| formula | case | method | remark | transition level above valence band of In0.5Ga0.5As (+4/+2) [eV] | transition level above valence band of In0.5Ga0.5As (+2/0) [eV] |
|---|---|---|---|---|---|
| V_As–H complex near the Al2O3/cation-terminated In0.5Ga0.5As(001) interface | 2.0 Å into the In0.5Ga0.5As from interface 1, the upper cation-terminated (001) face of In0.5Ga0.5As against Al2O3 | HISS | one site in one model; the passivant doesn't stay bonded at the defect; includes a wider rearrangement of the stack; its depth differs with its charge; the same calculation in HSE06 missed its lab check | 0.03 | 0.35 |